Relaxed structures from a DFT study of these cases:
- H2 adsorbed on amorphous HfO2 with 6.7 OH per nm², carrying the product of O-H* + Ru(EtCp)(dmpd) → O-Ru(EtCp)* + Hdmpd
- the reaction Ru(EtCp)* + H2 → RuH(EtCp)* + H* (with that H on an atom that held the fragment) on amorphous HfO2 with 6.7 OH per nm², carrying the product of O-H* + Ru(EtCp)(dmpd) → O-Ru(EtCp)* + Hdmpd
- the reaction Ru(EtCp)* + H2 → RuH* + EtCpH on amorphous HfO2 with 6.7 OH per nm², carrying the product of O-H* + Ru(EtCp)(dmpd) → O-Ru(EtCp)* + Hdmpd

They can include metastable forms and reference structures, such as a clean host or a free molecule. Learned potentials proposed many of the starting structures, and made any amorphous part.

A slab (C7H22Hf28O63Ru), relaxed in r2SCAN+rVV10 with the first 49 atoms held:
121
Lattice="11.0452 0 0 -0.3012 10.8186 0 0 0 32.5" pbc="T T F"
H 3.936 6.808 6
O 4.146 7.474 6.655
H 0.503 1.544 7.021
H 2.618 3.776 7.006
O 1.034 0.885 7.479
O 1.971 3.436 7.627
H 6.892 8.544 7.691
O 1.544 9.102 7.87
O 9.528 8.735 8.066
Hf 3.057 7.979 8.209
H 4.377 10.627 8.22
O 2.018 6.307 8.3
O 4.565 9.685 8.312
O 6.901 8.256 8.61
Hf -0.088 9.996 8.558
O 10.165 4.413 8.75
Hf 2.333 1.742 8.914
O 4.261 1.958 8.916
Hf 1.026 4.792 8.981
H 6.879 6.044 8.958
O 9.872 0.572 9.287
O 6.962 5.309 9.578
O 7.57 2.533 9.751
Hf 8.725 8.243 9.782
O 1.72 0.124 9.932
Hf 5.617 9.168 10.042
O 1.548 3.061 10.13
Hf 8.717 4.309 10.109
O 3.958 7.954 10.117
Hf 5.618 2.347 10.356
O 9.403 6.454 10.39
O 10.53 9.066 10.431
O 5.564 0.263 10.567
Hf 8.797 1.012 10.78
O 7.66 9.826 10.836
O 0.983 5.385 10.872
O 5.046 4.194 10.951
O 6.887 7.56 10.973
O 9.74 2.813 11.216
Hf 6.206 5.764 11.69
O 1.466 8.172 11.661
Hf 0.732 10.249 11.7
Hf -0.152 6.857 11.828
Hf 0.517 3.438 11.92
O 7.726 4.499 11.956
O 4.279 2.08 12.061
O 6.846 1.814 12.203
Hf 3.387 7.977 12.179
O 5.192 9.052 12.168
O 9.964 0.164 12.262
O 0.986 1.481 12.345
O 4.175 6.12 12.335
Hf 5.148 0.3 12.643
O 10.295 5.043 12.597
O 2.795 10.185 12.551
Hf 7.389 8.689 12.746
Hf 4.026 3.984 12.79
O 9.416 8.099 12.813
O 2.073 3.913 13.141
O 6.77 6.881 13.454
O 6.704 10.456 13.482
Hf 7.484 3.139 13.592
O 5.798 4.288 13.574
O 0.46 9.911 13.736
O 0.413 6.869 13.921
Hf 10.79 1.062 13.988
O -0.073 3.158 14.222
O 8.865 1.737 14.261
O 3.022 8.124 14.253
O 4.447 0.152 14.535
Hf 10.25 5.159 14.582
O 8.295 4.72 14.818
H 5.725 5.049 14.781
Hf 10.179 8.608 14.763
Hf 2.275 10.111 14.762
O 7.918 8.746 14.877
O 3.19 5.223 14.991
Hf 7.897 0.149 15.131
O 1.565 1.231 15.073
O 6.572 1.886 15.062
O 3.898 2.879 15.088
Hf 1.859 3.326 15.128
Hf 7.473 6.672 15.373
Hf 1.941 6.811 15.384
O 9.613 10.521 15.39
O 9.508 6.844 15.637
O 5.799 5.489 15.707
O 0.758 5.047 15.831
O 0.998 8.629 15.875
Hf 4.928 1.436 16.091
Hf 4.224 4.662 16.728
O 3.128 10.763 16.716
O 6.221 10.759 16.71
H 8.781 2.749 16.754
H 5.989 9.869 17.006
O 2.4 3.557 17.193
O 3.01 6.436 17.199
O 6.912 7.355 17.216
H 2.81 0.059 17.443
O 5.076 2.915 17.471
H 1.712 4.106 17.588
H 7.55 7.882 17.704
C 8.583 3.023 17.783
H 9.078 5.228 17.786
H 3.134 6.952 17.997
H 5.856 6.159 18.196
C 8.728 4.356 18.325
O 5.348 5.335 18.349
Ru 6.727 3.728 18.443
H 7.879 1.119 18.736
C 8.115 2.17 18.824
C 8.336 4.321 19.694
C 7.908 2.978 19.999
H 8.309 5.164 20.368
H 6.761 1.6 21.112
C 7.375 2.485 21.304
H 5.744 3.9 21.459
H 8.218 2.146 21.92
C 6.566 3.524 22.072
H 7.184 4.375 22.361
H 6.148 3.094 22.984

A slab (C7H22Hf28O63Ru), relaxed in r2SCAN+rVV10 with the first 49 atoms held:
121
Lattice="11.0452 0 0 -0.3012 10.8186 0 0 0 32.5" pbc="T T F"
H 3.936 6.808 6
O 4.146 7.474 6.655
H 0.503 1.544 7.021
H 2.618 3.776 7.006
O 1.034 0.885 7.479
O 1.971 3.436 7.627
H 6.892 8.544 7.691
O 1.544 9.102 7.87
O 9.528 8.735 8.066
Hf 3.057 7.979 8.209
H 4.377 10.627 8.22
O 2.018 6.307 8.3
O 4.565 9.685 8.312
O 6.901 8.256 8.61
Hf -0.088 9.996 8.558
O 10.165 4.413 8.75
Hf 2.333 1.742 8.914
O 4.261 1.958 8.916
Hf 1.026 4.792 8.981
H 6.879 6.044 8.958
O 9.872 0.572 9.287
O 6.962 5.309 9.578
O 7.57 2.533 9.751
Hf 8.725 8.243 9.782
O 1.72 0.124 9.932
Hf 5.617 9.168 10.042
O 1.548 3.061 10.13
Hf 8.717 4.309 10.109
O 3.958 7.954 10.117
Hf 5.618 2.347 10.356
O 9.403 6.454 10.39
O 10.53 9.066 10.431
O 5.564 0.263 10.567
Hf 8.797 1.012 10.78
O 7.66 9.826 10.836
O 0.983 5.385 10.872
O 5.046 4.194 10.951
O 6.887 7.56 10.973
O 9.74 2.813 11.216
Hf 6.206 5.764 11.69
O 1.466 8.172 11.661
Hf 0.732 10.249 11.7
Hf -0.152 6.857 11.828
Hf 0.517 3.438 11.92
O 7.726 4.499 11.956
O 4.279 2.08 12.061
O 6.846 1.814 12.203
Hf 3.387 7.977 12.179
O 5.192 9.052 12.168
O 9.964 0.164 12.261
O 0.986 1.482 12.345
O 4.174 6.119 12.334
Hf 5.146 0.299 12.643
O 10.295 5.044 12.598
O 2.796 10.185 12.55
Hf 7.389 8.689 12.745
Hf 4.025 3.984 12.789
O 9.416 8.098 12.813
O 2.073 3.912 13.141
O 6.77 6.881 13.453
O 6.703 10.456 13.482
Hf 7.485 3.138 13.592
O 5.798 4.287 13.574
O 0.46 9.912 13.736
O 0.414 6.87 13.921
Hf 10.79 1.062 13.989
O -0.073 3.159 14.224
O 8.866 1.737 14.258
O 3.023 8.125 14.253
O 4.446 0.155 14.534
Hf 10.252 5.161 14.583
O 8.295 4.722 14.815
H 5.724 5.049 14.779
Hf 10.179 8.608 14.763
Hf 2.274 10.111 14.763
O 7.919 8.747 14.875
O 3.19 5.222 14.991
Hf 7.897 0.149 15.131
O 1.565 1.231 15.074
O 6.576 1.886 15.069
O 3.899 2.879 15.093
Hf 1.86 3.326 15.13
Hf 7.473 6.671 15.372
Hf 1.943 6.811 15.384
O 9.613 10.521 15.39
O 9.508 6.845 15.638
O 5.799 5.488 15.705
O 0.759 5.049 15.832
O 0.999 8.628 15.875
Hf 4.929 1.433 16.094
H 8.831 2.907 16.709
Hf 4.225 4.659 16.728
O 6.216 10.746 16.703
O 3.129 10.759 16.716
H 5.98 9.854 16.99
O 2.398 3.559 17.195
O 3.014 6.435 17.199
O 6.91 7.358 17.213
H 2.813 0.05 17.446
O 5.068 2.909 17.478
H 1.711 4.111 17.586
H 7.547 7.884 17.704
C 8.613 3.097 17.753
H 9.075 5.298 17.948
H 3.138 6.952 17.997
H 5.867 6.153 18.189
O 5.36 5.329 18.342
Ru 6.732 3.714 18.431
C 8.73 4.381 18.408
H 7.922 1.107 18.517
C 8.14 2.147 18.708
C 8.304 4.221 19.757
C 7.894 2.849 19.939
H 5.526 1.467 20.321
H 6.827 0.281 20.468
H 8.247 4.996 20.507
C 6.347 1.131 20.959
C 7.338 2.266 21.197
H 8.17 1.906 21.815
H 6.858 3.068 21.766
H 5.93 0.776 21.902

A slab (H14Hf28O63Ru), relaxed in r2SCAN+rVV10 with the first 49 atoms held:
106
Lattice="11.0452 0 0 -0.3012 10.8186 0 0 0 32.5" pbc="T T F"
H 3.936 6.808 6
O 4.146 7.474 6.655
H 0.503 1.544 7.021
H 2.618 3.776 7.006
O 1.034 0.885 7.479
O 1.971 3.436 7.627
H 6.892 8.544 7.691
O 1.544 9.102 7.87
O 9.528 8.735 8.066
Hf 3.057 7.979 8.209
H 4.377 10.627 8.22
O 2.018 6.307 8.3
O 4.565 9.685 8.312
O 6.901 8.256 8.61
Hf -0.088 9.996 8.558
O 10.165 4.413 8.75
Hf 2.333 1.742 8.914
O 4.261 1.958 8.916
Hf 1.026 4.792 8.981
H 6.879 6.044 8.958
O 9.872 0.572 9.287
O 6.962 5.309 9.578
O 7.57 2.533 9.751
Hf 8.725 8.243 9.782
O 1.72 0.124 9.932
Hf 5.617 9.168 10.042
O 1.548 3.061 10.13
Hf 8.717 4.309 10.109
O 3.958 7.954 10.117
Hf 5.618 2.347 10.356
O 9.403 6.454 10.39
O 10.53 9.066 10.431
O 5.564 0.263 10.567
Hf 8.797 1.012 10.78
O 7.66 9.826 10.836
O 0.983 5.385 10.872
O 5.046 4.194 10.951
O 6.887 7.56 10.973
O 9.74 2.813 11.216
Hf 6.206 5.764 11.69
O 1.466 8.172 11.661
Hf 0.732 10.249 11.7
Hf -0.152 6.857 11.828
Hf 0.517 3.438 11.92
O 7.726 4.499 11.956
O 4.279 2.08 12.061
O 6.846 1.814 12.203
Hf 3.387 7.977 12.179
O 5.192 9.052 12.168
O 9.968 0.161 12.258
O 0.988 1.487 12.34
O 4.183 6.125 12.339
O 2.798 10.181 12.541
Hf 5.139 0.292 12.639
O 10.285 5.047 12.645
Hf 7.411 8.731 12.73
Hf 4.017 3.968 12.786
O 9.434 8.109 12.795
O 2.063 3.926 13.138
O 5.811 4.311 13.5
O 6.822 6.9 13.451
O 6.693 10.478 13.507
Hf 7.504 3.15 13.568
O 0.472 9.912 13.733
O 0.412 6.87 13.947
Hf 10.807 1.07 13.994
O 8.874 1.739 14.223
O 3.032 8.114 14.249
O -0.065 3.16 14.254
O 4.447 0.148 14.524
H 5.65 5.146 14.611
Hf 10.227 5.152 14.644
Hf 10.203 8.606 14.759
O 7.976 8.803 14.831
Hf 2.277 10.109 14.767
O 8.26 4.646 15.017
O 3.186 5.193 15.008
Hf 7.946 0.164 15.145
O 1.582 1.225 15.066
O 6.599 1.976 15.083
O 3.897 2.845 15.053
Hf 1.879 3.332 15.138
Hf 1.973 6.798 15.393
Hf 7.415 6.8 15.373
O 9.652 10.538 15.395
O 5.749 5.53 15.553
O 9.453 6.86 15.626
O 0.755 5.069 15.854
O 1.02 8.622 15.88
Hf 4.931 1.386 16.109
Ru 6.723 3.641 16.503
O 6.226 10.739 16.64
Hf 4.292 4.596 16.737
O 3.124 10.747 16.714
O 6.465 7.79 16.862
H 6.122 9.806 16.912
H 5.549 7.527 17.003
O 2.425 3.561 17.2
O 3.177 6.477 17.194
H 7.488 2.602 17.407
H 2.825 0.014 17.461
O 5.047 2.836 17.484
H 1.743 4.112 17.6
O 5.95 5.083 18.015
H 3.11 6.952 18.026
H 6.348 5.96 18.057

A slab (H14Hf28O63Ru), relaxed in r2SCAN+rVV10 with the first 49 atoms held:
106
Lattice="11.0452 0 0 -0.3012 10.8186 0 0 0 32.5" pbc="T T F"
H 3.936 6.808 6
O 4.146 7.474 6.655
H 0.503 1.544 7.021
H 2.618 3.776 7.006
O 1.034 0.885 7.479
O 1.971 3.436 7.627
H 6.892 8.544 7.691
O 1.544 9.102 7.87
O 9.528 8.735 8.066
Hf 3.057 7.979 8.209
H 4.377 10.627 8.22
O 2.018 6.307 8.3
O 4.565 9.685 8.312
O 6.901 8.256 8.61
Hf -0.088 9.996 8.558
O 10.165 4.413 8.75
Hf 2.333 1.742 8.914
O 4.261 1.958 8.916
Hf 1.026 4.792 8.981
H 6.879 6.044 8.958
O 9.872 0.572 9.287
O 6.962 5.309 9.578
O 7.57 2.533 9.751
Hf 8.725 8.243 9.782
O 1.72 0.124 9.932
Hf 5.617 9.168 10.042
O 1.548 3.061 10.13
Hf 8.717 4.309 10.109
O 3.958 7.954 10.117
Hf 5.618 2.347 10.356
O 9.403 6.454 10.39
O 10.53 9.066 10.431
O 5.564 0.263 10.567
Hf 8.797 1.012 10.78
O 7.66 9.826 10.836
O 0.983 5.385 10.872
O 5.046 4.194 10.951
O 6.887 7.56 10.973
O 9.74 2.813 11.216
Hf 6.206 5.764 11.69
O 1.466 8.172 11.661
Hf 0.732 10.249 11.7
Hf -0.152 6.857 11.828
Hf 0.517 3.438 11.92
O 7.726 4.499 11.956
O 4.279 2.08 12.061
O 6.846 1.814 12.203
Hf 3.387 7.977 12.179
O 5.192 9.052 12.168
O 10.012 0.167 12.228
O 4.193 6.122 12.345
O 1.025 1.501 12.351
O 2.795 10.18 12.546
Hf 5.159 0.291 12.647
O 10.285 5.041 12.626
Hf 7.4 8.722 12.747
Hf 4.007 3.936 12.831
O 9.423 8.108 12.803
O 2.07 4.024 13.132
Hf 7.587 3.109 13.548
O 6.785 6.91 13.501
O 6.71 10.474 13.511
O 5.841 4.41 13.585
O 0.47 9.906 13.731
O 0.405 6.87 13.936
Hf 10.825 1.057 13.989
O 8.893 1.695 14.167
O -0.03 3.148 14.218
O 3.04 8.108 14.237
O 4.471 0.054 14.531
H 5.795 4.903 14.453
Hf 10.278 5.146 14.62
O 3.886 2.75 14.793
Hf 10.202 8.606 14.764
O 7.979 8.824 14.85
Hf 2.277 10.075 14.759
O 6.535 1.874 14.939
O 8.359 4.575 14.937
O 1.579 1.218 15.085
Hf 1.923 3.299 15.109
O 3.329 5.214 15.066
Hf 7.944 0.165 15.179
Hf 1.99 6.783 15.374
Hf 7.422 6.834 15.429
O 9.665 10.542 15.405
O 9.455 6.839 15.623
O 0.826 5.025 15.807
O 1.025 8.612 15.856
Hf 4.868 1.399 16.037
O 6.06 5.383 15.984
Ru 6.992 3.468 16.174
O 6.161 10.774 16.631
O 3.091 10.804 16.71
H 8.008 2.374 16.778
Hf 4.324 4.775 16.878
O 6.561 7.896 16.898
H 6.036 9.839 16.896
O 2.576 3.448 17.139
O 2.971 6.53 17.182
O 5.249 2.964 17.279
H 2.755 0.126 17.416
H 6.029 7.404 17.539
H 1.888 3.844 17.687
H 3.047 6.974 18.029
O 4.823 5.591 18.637
H 5.437 5.109 19.197

A slab (C7H22Hf28O63Ru), relaxed in r2SCAN+rVV10 with the first 49 atoms held:
121
Lattice="11.0452 0 0 -0.3012 10.8186 0 0 0 32.5" pbc="T T F"
H 3.936 6.808 6
O 4.146 7.474 6.655
H 0.503 1.544 7.021
H 2.618 3.776 7.006
O 1.034 0.885 7.479
O 1.971 3.436 7.627
H 6.892 8.544 7.691
O 1.544 9.102 7.87
O 9.528 8.735 8.066
Hf 3.057 7.979 8.209
H 4.377 10.627 8.22
O 2.018 6.307 8.3
O 4.565 9.685 8.312
O 6.901 8.256 8.61
Hf -0.088 9.996 8.558
O 10.165 4.413 8.75
Hf 2.333 1.742 8.914
O 4.261 1.958 8.916
Hf 1.026 4.792 8.981
H 6.879 6.044 8.958
O 9.872 0.572 9.287
O 6.962 5.309 9.578
O 7.57 2.533 9.751
Hf 8.725 8.243 9.782
O 1.72 0.124 9.932
Hf 5.617 9.168 10.042
O 1.548 3.061 10.13
Hf 8.717 4.309 10.109
O 3.958 7.954 10.117
Hf 5.618 2.347 10.356
O 9.403 6.454 10.39
O 10.53 9.066 10.431
O 5.564 0.263 10.567
Hf 8.797 1.012 10.78
O 7.66 9.826 10.836
O 0.983 5.385 10.872
O 5.046 4.194 10.951
O 6.887 7.56 10.973
O 9.74 2.813 11.216
Hf 6.206 5.764 11.69
O 1.466 8.172 11.661
Hf 0.732 10.249 11.7
Hf -0.152 6.857 11.828
Hf 0.517 3.438 11.92
O 7.726 4.499 11.956
O 4.279 2.08 12.061
O 6.846 1.814 12.203
Hf 3.387 7.977 12.179
O 5.192 9.052 12.168
O 9.975 0.159 12.25
O 0.991 1.482 12.344
O 4.175 6.119 12.334
Hf 5.146 0.3 12.645
O 10.293 5.043 12.596
O 2.801 10.184 12.553
Hf 7.385 8.689 12.749
Hf 4.026 3.987 12.786
O 9.414 8.099 12.812
O 2.075 3.905 13.141
O 6.771 6.879 13.456
O 6.699 10.455 13.491
Hf 7.486 3.135 13.595
O 5.795 4.283 13.579
O 0.467 9.911 13.734
O 0.412 6.867 13.918
Hf 10.788 1.06 13.979
O 8.862 1.722 14.231
O -0.077 3.156 14.217
O 3.024 8.128 14.256
O 4.439 0.183 14.535
Hf 10.247 5.155 14.58
O 8.294 4.715 14.825
H 5.736 5.036 14.79
Hf 10.181 8.603 14.756
Hf 2.279 10.119 14.762
O 7.916 8.743 14.883
O 3.188 5.223 14.983
Hf 7.897 0.15 15.139
O 1.559 1.232 15.079
O 6.582 1.893 15.08
O 3.898 2.886 15.115
Hf 1.856 3.324 15.128
Hf 7.475 6.67 15.377
Hf 1.938 6.813 15.379
O 9.617 10.515 15.37
O 9.509 6.841 15.635
O 5.806 5.48 15.715
O 0.754 5.037 15.831
O 0.994 8.629 15.873
Hf 4.935 1.449 16.112
Hf 4.219 4.658 16.716
O 6.175 10.733 16.68
O 3.13 10.768 16.719
H 8.482 1.806 16.947
H 5.924 9.843 16.957
O 2.401 3.551 17.199
O 2.978 6.429 17.187
O 6.908 7.346 17.223
H 2.814 0.046 17.451
O 5.147 2.94 17.482
H 10.06 2.097 17.62
H 1.726 4.116 17.595
H 7.522 7.916 17.693
H 9.291 10.507 17.828
C 9.046 1.782 17.893
H 9.141 4.746 17.887
H 3.116 6.926 17.995
H 5.767 6.226 18.183
O 5.235 5.42 18.353
C 9.097 0.388 18.504
H 8.095 0.017 18.722
Ru 6.579 3.852 18.734
C 8.628 4.241 18.697
C 8.449 2.809 18.807
H 9.663 0.41 19.437
C 8.057 4.871 19.847
C 7.703 2.577 20
H 8.023 5.933 20.042
H 7.381 1.615 20.37
C 7.448 3.848 20.634
H 6.889 3.999 21.546
